Calculated properties

DD-r2SCANH predicts that Zr<sub>2</sub>CaSrO<sub>6</sub> in Pmn2<sub>1</sub> has an onset energy of strong light absorption (abs. coeff. 10/μm) of 6.645 eV, an optical reflectance for 589 nm light of 10.30 %, a n(589 nm) of 1.945, an extinction coefficient at 589 nm of 0.000, a n(193 nm) of 2.528 and an extinction coefficient at 193 nm of 0.017. GGA-PBEsol predicts that tetragonal ZrO<sub>2</sub> has a single-crystal elastic constant C11 of 372.5 GPa, a single-crystal elastic constant C12 of 223.2 GPa, a single-crystal elastic constant C13 of 65.46 GPa, a single-crystal elastic constant C33 of 312.1 GPa and a single-crystal elastic constant C44 of 34.28 GPa.